Simulation summary

HSE06 ΔSCF on r2SCAN+rVV10 geometries gives an I atom (bonded to Hf; I-Hf 2.82 Å; one of 2 alike) of intact adsorbed HfI4 on amorphous SiO₂ with 4.1 OH groups/nm² (coverage 0.69 per nm²) (remark: its lab check passed, but had no case like this; one small patch, and a learned potential made the glass; the surface is metastable, as it has a lower form) an EB(I 3d5/2) (adsorbate-free surface E_vac = 0, calibrated to one experimental line) of 624.23 eV.